Crystal	Symmetry	Method	Remark	Energy relative to the P3m1 structure [meV/atom]
Zn2SeTe	I-42d	r2SCAN+D4	doubtful: it includes the strain energy of another functional's geometry	-22.03